GGA-PBEsol gives ScIrAl2 (Cmcm) (remark: without LO-TO splitting) a highest optical phonon frequency at Γ of 361 1/cm. DFT-LDA gives a neutral O interstitial in K2RuF6 (P-3m1) (27-atom cell) a density of states N(E) averaged over approximately EF ± 0.4 eV of 0.417 states/eV per atom, a spin polarisation in the vicinity of the Fermi level of -61.56 %, a total magnetic moment per cell of 5.162 μ_B and a maximum local spin moment of 1.570 μ_B.